First-principles data

amorphous HfO2 with 6.7×10¹⁴ OH/cm², reaction [C6H6N]* + InMe3 → Me* + [C6H6N]InMe2 (InMe3 = trimethylindium) at a full inhibitor layer of aniline (bound by aniline + OH* → C6H6N* + H2O; 4.2 per nm²), A = 1.19 nm² per cell by rev-vdW-DF2//r2SCAN+rVV10 (remark: not checked against measurements; one patch of a glass that a learned potential made) -> transition-state energy (relative to the separated reactants) 1.23 eV, activation barrier (from the adsorbed state) 1.76 eV, reaction energy (from the separated reactants to the adsorbed products) -0.05 eV, reaction energy (from the separated reactants to the separated products) 0.79 eV
clean (100) surface of TiN, Mo(CO)6 adsorbed on a full inhibitor layer of iodoethane (bound by EtI → C2H5* + I*; 1.7 per nm²), less one molecule per cell,, 1.78 nm² surface unit cell, gas-phase pressure of 10 Pa by transition-state theory on r2SCAN+rVV10 (remark: not checked against measurements; its electronic state is in doubt; with estimated vibrations) -> log10 of the equilibrium fractional coverage by the intact molecule, ignoring reactions (250 °C) -0.7
amorphous SiO2 with 4.1×10¹⁴ OH/cm², reaction C10H23Si* + H2O → C10H24OSi + H* at a full inhibitor layer of (dimethylamino)dimethyl(octyl)silane (bound by SiMe2(nOct)(NMe2) + H* → SiC10H23* + C2H7N; 2.8 per nm²), 1.45 nm² surface unit cell, gas-phase pressure of 10 Pa by transition-state theory on r2SCAN+rVV10 (remark: this method missed its lab check on layers' densities and losses; one patch of a glass that a learned potential made; the reference surface relaxed to a lower form; the slab has a lower form) -> Arrhenius activation energy of the reaction from the adsorbed state (250 °C) 1.11 eV, log10 of the prefactor of the reaction from the adsorbed state in s⁻¹ (250 °C) 9.9, log10 of the rate constant of the reaction from the adsorbed state in s⁻¹ (250 °C) -0.7, log10 of the reverse rate constant in s⁻¹ (250 °C) 1.9, Arrhenius activation energy of desorption of the gaseous product (250 °C) 1.16 eV, log10 of the prefactor of desorption of the gaseous product in s⁻¹ (250 °C) 19.5